cesium hexafluorotantalate (Fm-3m) by DFT (r2SCAN) → density 2.97 g/cm³, cohesive energy 5.24 eV/atom
Au3Mg (Pm-3m) by DFT (r2SCAN) → density 14.77 g/cm³, cohesive energy 3.39 eV/atom, states at Fermi level 0.292 per eV per atom
MnBaK2S4 (I-42m) by DFT (PBE) → density 2.95 g/cm³, cohesive energy 3.58 eV/atom
Mn2LiO3 (Immm) by DFT (r2SCAN) → density 4.84 g/cm³, energy above competing phases 17 meV/atom, cohesive energy 4.83 eV/atom, states at Fermi level 0.29 per eV per atom
Bi6PbTe10 (R-3m) by r²SCAN+rVV10 → density 7.66 g/cm³, energy above competing phases -1 meV/atom, cohesive energy 2.85 eV/atom
PtCs2Te2 (Immm) by DFT (PBE) → density 5.99 g/cm³, energy above competing phases -32 meV/atom, cohesive energy 3.19 eV/atom
EuBi2O4I (P4/mmm) by DFT (r2SCAN) → density 8.37 g/cm³, energy above competing phases -76 meV/atom, cohesive energy 4.30 eV/atom
zavaritskite (bismuth oxyfluoride) (P4/nmm) by vdW-DF-cx → density 9.34 g/cm³, energy above competing phases -34 meV/atom; vs lab value: density 9.1 g/cm³ (E0_1 type)
Tc2K4NCl9 (P4/mmm) by DFT (r2SCAN) → density 2.63 g/cm³, energy above competing phases -6 meV/atom, cohesive energy 3.63 eV/atom
SnPbPd (Cmce), treated as non-magnetic by DFT (r2SCAN) → density 10.31 g/cm³, cohesive energy 3.67 eV/atom, states at Fermi level 0.38 per eV per atom
LaBe3As3 (P-31m) by DFT (r2SCAN) → density 4.79 g/cm³, cohesive energy 4.08 eV/atom
FeCuTlS2 (Cc) by DFT (r2SCAN) → density 6.45 g/cm³, energy above competing phases 85 meV/atom, cohesive energy 3.70 eV/atom
sodium cyanate (R3m) by DFT (r2SCAN) → density 1.94 g/cm³, cohesive energy 5.12 eV/atom; vs lab value: density 1.937 g/cm³ (F5_1 type)
rubidium tin trichloride (P2_1/c) by r²SCAN+rVV10 → density 3.36 g/cm³, energy above competing phases -11 meV/atom, cohesive energy 3.34 eV/atom
jeppeite (potassium hexatitanate) by r²SCAN+rVV10 → density 3.61 g/cm³, energy above competing phases -21 meV/atom, cohesive energy 6.50 eV/atom; vs lab value: density 3.3 g/cm³ (single crystal, whiskers)
TaAgRb2Te4 (Fddd) by r²SCAN+rVV10 → density 5.37 g/cm³, cohesive energy 3.65 eV/atom